- SiO2 on Si(001), model 3, Si dangling bond (backed by three Si, a centre of the Pb family) with B in place of the Si near the interface, z = 0.9 Å into Si, with z = 0 at interface 1: DFT-HSE06 (remark: one site in one model) total spin magnetization in charge state -1 1 Bohr magnetons, nearest-neighbor distance of the B atom, to Si, charge state -1 1.947 Å, IAO partial charge on B (charge state -1) -0.82 e, largest local magnetic moment by Hirshfeld analysis, on B, charge state -1 0.44 Bohr magnetons